vdW-DF-cx predicts that PdPtB2 (I-4m2) (at 4.5 GPa) has a volume of 13.3 Å^3/atom.